DFT results

PBEsol at r2SCAN's lattice run on sinoite (Si2N2O), pair made of a F dopant on an O site and a P dopant on a Si site, charge state -2, C1 symmetry finished: d(F–Si) at the defect = 1.587 angstrom